Calculated properties

Q: What does r²SCAN give for AgPbScS3 (Imm2, No. 44)?
A: The density is 5.54 g/cm³ and the energy above competing phases is 80 meV/atom.

Q: What does r²SCAN give for NaSbSe2 (R-3m, No. 166)?
A: The density is 4.86 g/cm³, the energy above competing phases is 33 meV/atom and the cohesive energy is 2.89 eV/atom.
When NaSbSe2 (β, NaCl type, high-temperature modification, Fm-3m) is measured, the density is 4.73 g/cm³ (X-ray density).

Task: estimate the GGA-PBEsol result for KTi2N3 (P-3m1).
Answer: density 4.26 g/cm³

Task: estimate the r²SCAN+rVV10 result for elpasolite Cs2KScCl6 (Fm-3m).
Answer: density 2.96 g/cm³, energy above competing phases -5 meV/atom and cohesive energy 3.94 eV/atom

Q: What does r²SCAN give for NaZnNb3O9 (P3c1, No. 158)?
A: The density is 5.00 g/cm³, the energy above competing phases is 62 meV/atom and the cohesive energy is 6.01 eV/atom.

Q: What does r²SCAN give for NaIn(SeO3)2 (Pnma, No. 62)?
A: The density is 4.47 g/cm³, the energy above competing phases is -37 meV/atom and the cohesive energy is 3.90 eV/atom.

Task: estimate the r²SCAN result for Pt3CdGa2 (R3m, No. 160).
Answer: density 13.77 g/cm³, energy above competing phases 192 meV/atom, cohesive energy 4.38 eV/atom and states at Fermi level 0.28 per eV per atom

Q: What does r²SCAN+rVV10 give for NaTe3 (P4/nmm, No. 129)?
A: The density is 5.34 g/cm³, the energy above competing phases is 82 meV/atom, the cohesive energy is 2.55 eV/atom and the states at Fermi level is 0.24 per eV per atom.

Task: estimate the r²SCAN result for Y3GaC (Pm-3m, No. 221).
Answer: density 5.06 g/cm³, energy above competing phases 8 meV/atom and states at Fermi level 0.07 per eV per atom

Task: estimate the r²SCAN+rVV10 result for BiGa2Se4 (P4/nnc, No. 126).
Answer: density 5.85 g/cm³, energy above competing phases -29 meV/atom and cohesive energy 3.40 eV/atom

Q: What does r²SCAN+rVV10 give for Zn2InN2F (I-4m2)?
A: The density is 6.00 g/cm³, the energy above competing phases is 19 meV/atom and the cohesive energy is 3.46 eV/atom.

Q: What does r²SCAN give for Ba2TiPoO6 (Fm-3m, No. 225)?
A: The density is 7.05 g/cm³, the energy above competing phases is 20 meV/atom and the cohesive energy is 5.46 eV/atom.